Computed values

crystal	case	method	remark	result
diamond (carbon)	Hf(C) center, charge +1, spin 1/2, about Cs symmetry, nucleus: C with 4 C at 1.51 to 1.55 Å, 2.22 Å from the atom with the most spin, mean of 2 alike	DD-PBE0 on HSE06 geometries	-	¹³C isotropic hyperfine parameter a_iso 25.0 MHz; dipolar part of the ¹³C hyperfine interaction, (A∥ − A_iso)/2 4.64 MHz; spin-up minus spin-down electron count in the atom's Voronoi cell 0.035 electrons
4H-carborundum	C(Si)-Cl(C), 4H polytype, charge 0, spin 1/2, on the hexagonal site of C and the quasi-cubic site of Si, about Cs symmetry, nucleus: C with 4 Si at 1.83 to 1.89 Å, 1.83 Å from the atom with the most spin	r2SCAN on HSE06 geometries	in a test radical the isotropic part was over 25% off the all-electron value	¹³C isotropic hyperfine parameter a_iso 30.8 MHz; dipolar part of the ¹³C hyperfine interaction, (A∥ − A_iso)/2 1.97 MHz